Task: estimate the GGA-PBE result for ZrCuP [P-62m].
Answer: ρ 6.775 g/cm^3, average distance from each atom to its closest neighbor 2.517 angstrom, lattice parameter a 6.560 angstrom, lattice parameter c 3.665 angstrom and mean Cu-site bond distance (CN = 12) 2.765 angstrom